When the etch step SF6(g) → 3 F (each on 1 Ta) + SF3 (near the surface, with no covalent bond to it), where the SF3 is held as a cation (SF6 breaking its S-F bond) on bare θ-TaN(0001), ending in Ta (0.89 nm² cell) is calculated with rev-vdW-DF2//r2SCAN+rVV10 (remark: not checked against measurements; its electronic state is in doubt; the surface is metastable, as it has a lower form), the activation energy from the adsorbed state is -0.02 eV, the transition-state energy relative to the separated reactants is -0.19 eV, the reverse reaction barrier is 5.13 eV and the maximum energy climb along the reaction path, from any state to a later one is 0.00 eV.
We ran rev-vdW-DF2//r2SCAN+rVV10 on the etch step (*NH)(*O)2SiF + H2O(g) → (*O)2SiF(OH)···*NH2 (H2O adding across the Si-N back bond; NH in place of one of the site's O neighbours) on OH-terminated α-cristobalite SiO₂(101) (4.9 single silanols/nm²) (cell area 1.63 nm²) (remark: r2SCAN+rVV10 missed its lab check on barriers) and found that its activation energy from the adsorbed state is 1.46 eV, its transition-state energy relative to the separated reactants is 0.83 eV and its reverse reaction barrier is 0.94 eV.
When the ligand transfer O* + COF2 → O-COF* + F*, which hands F to a top Sn atom (originally bonded to 5 O) on bare (110) surface of rutile SnO₂ (cell area 1.29 nm²) is calculated with HSE06-D3(BJ)//r2SCAN+rVV10 (remark: not checked against measurements; a barrierless path may exist; a higher saddle may lie on the way; sensitive to the slab's thickness; the saddle covers only a later part of the step), the activation energy from the adsorbed state is 0.96 eV and the transition-state energy relative to the separated reactants is -0.67 eV.
When the reaction O-H* + SiH2Cl2 → O-SiH2Cl* + HCl (first ligand exchange) on chlorinated α-Al₂O₃(0001), 5.1 Cl (terminal) and 5.1 OH (bridging) per square nanometre (simulation cell of area 1.37 nm²) is calculated with HSE06-D3(BJ)//r2SCAN+rVV10 (remark: r2SCAN+rVV10 missed its lab check on barriers), the activation energy from the adsorbed state is 2.03 eV, the transition-state energy relative to the separated reactants is 1.69 eV, the reverse barrier, transition-state energy minus that of an intermediate is 0.43 eV and the overall barrier Eb (biggest climb from any state to a downstream state, up to and including desorption) is 2.03 eV.
When the ligand transfer F* + SiCl3(CH3) → Cl* + SiFCl2(CH3), which hands Cl to a top In atom (originally bonded to 6 F) on (011̄2)-oriented InF₃ surface (cell area 1.17 nm²) is calculated with RPBE//r2SCAN+rVV10 (remark: r2SCAN+rVV10 missed its lab check on barriers), the activation energy from the adsorbed state is 0.41 eV, the transition-state energy relative to the separated reactants is 0.81 eV and the reverse activation energy from the adsorbed products is 0.94 eV.
We ran HSE06-D3(BJ)//r2SCAN+rVV10 on the reaction H2O → OH* + H* (dissociative adsorption) on bare GaAs(110) (1.35 nm² cell) (remark: r2SCAN+rVV10 missed its lab check on barriers) and found that its activation energy from the adsorbed state is 1.63 eV, its transition-state energy relative to the separated reactants is 0.71 eV and its Ea,rev is 0.65 eV.
We ran HSE06-D3(BJ)//r2SCAN+rVV10 on the etch step *Ga + *NH2 + HCl(g) → *Ga-Cl + NH3(g) (HCl turning NH2 into NH3) on GaN(0001) with 75% of the surface Ga atoms terminated by NH₂ and 25% by NH₃ (cell area 1.05 nm²) (remark: not checked against measurements; a higher saddle may lie on the way; the polar slab has an unscreened field; the saddle covers only a later part of the step; the saddle may be that of another motion) and found that its activation barrier relative to the initial state is 1.21 eV and its transition-state energy relative to the separated reactants is 0.28 eV.
When the reaction Ta-O + CH3OH → Ta-OCH3 + H-O of one molecule with one Ta-O bond in amorphous Ta2O5 (at the bond with the lowest transition state found) is calculated with rev-vdW-DF2 on r2SCAN+rVV10 geometries (remark: barely checked against measurements; a learned potential made the glass; probably about 0.2 eV too low, to judge by coupled cluster on molecules; the search is unsure in glasses with a metal; the attacked bond doesn't fully break), the activation energy relative to the molecule's lowest-energy state next to the bond is 0.39 eV.
We ran RPBE//r2SCAN+rVV10 on the reaction O-SnMe(NMe2)2* + H2O → O-SnMe(NMe2)(OH)* + HNMe2 (co-reactant's ligand exchange; following O-H* + SnMe(NMe2)3 → O-SnMe(NMe2)2* + HNMe2; the grafted Sn is bonded to one O and one OH of the surface) on hydroxylated β-Ga₂O₃(010) surface (5.8 terminal OH nm⁻², 5.8 bridging OH nm⁻²) (surface supercell of 1.37 nm²) (remark: r2SCAN+rVV10 missed its lab check on barriers; a higher saddle may lie on the way; the barrier may be largely the molecule's release from another site) and found that its activation energy from the adsorbed state is 0.38 eV, its transition-state energy relative to the separated reactants is 0.35 eV and its reverse activation energy from the adsorbed products is 0.56 eV.
When the etch step (*Ge)GeF3 + H(g) → *Ge• + GeHF3(g) (H• breaking the last Ge-Ge back bond; once the site has reacted with 2 F2) on Ge(110) with one F on each top Ge atom (cell area 1.36 nm²) is calculated with r2SCAN+rVV10 (remark: this method missed its lab check on barriers; a barrierless path may exist; semilocal DFT tends to lower or remove radicals' barriers), the activation energy from the adsorbed state is 0.41 eV and the transition-state energy relative to the separated reactants is 0.36 eV.
When the etch step XeF2(g) → F (on 1 Zn) + XeF (on 1 S) (XeF2 breaking its Xe-F bond) on clean zb ZnS(110) slab (cell area 1.22 nm²) is calculated with HSE06-D3(BJ)//r2SCAN+rVV10 (remark: not checked against measurements), the activation energy from the adsorbed state is 0.63 eV, the transition-state energy relative to the separated reactants is 0.00 eV and the reverse reaction barrier is 0.54 eV.
We ran rev-vdW-DF2//r2SCAN+rVV10 on the reaction GeH3* → GeH2* + H* (decomposition of an adsorbed fragment; the group's H moves to a surface Si atom that is two bonds from its site) at the two atoms of one dimer (Si-GeH3 and Si-H) on otherwise clean (2×1)-Si(001) with a lone Ge atom right below the active site (surface supercell of 2.36 nm²) (remark: r2SCAN+rVV10 missed its lab check on barriers; a lower path may exist; may be too high, as neighbouring dimers tilt alike at a saddle) and found that its activation barrier is 0.68 eV and its Ea,rev is 0.25 eV.